[HSE06] Mg3Ru(SO4)4 (C2/m): calculated energy band gap = 3.5 eV